First-principles data

When an added Y atom (bonded to 7 O at 2.06 to 2.74 Å; 1.0 Å into the monoclinic HfO2 from the interface) at Y on Hf's site (charge +1; 1.0 Å into the monoclinic HfO2 from the interface) in a stack of monoclinic HfO2(001) on amorphous SiO2 is calculated with r²SCAN ΔSCF on HSE06 geometries (remark: atoms' shifts narrowly missed their lab check; one small model of the interface; not converged with the cell's size), the difference of the Y 3d binding energy from that of gaseous YF3 (the solid's counted from the valence band maximum of monoclinic HfO2, and the gas's from the vacuum level) is -10.40 eV.